| formula | symmetry | case | functional | result | measured |
|---|---|---|---|---|---|
| CuKO$_2$ | - | film, in (100) orientation,, roughly 9 angstroms thick | r2SCAN | ionisation energy 3.8 eV | - |
| B4 MgSe | - | - | DD-r2SCANH | theoretical band gap 4.5 eV | MgSe (zinc blende, F-43m): band gap 4.05 eV (300 K) |
| ZnNb$_4$Ti$_4$ | I4/mmm, no. 139 | (100) slab, film thickness 14.0 Å | LDA | average DOS within approximately ±0.2 eV of the Fermi level 1.296 states/eV per atom | - |
| AlCu$_3$Ni$_4$ | I4/mmm, no. 139 | (100) slab, film thickness 7.2 Å | EAM (force field) | specific surface energy 1.6 J/m2 | - |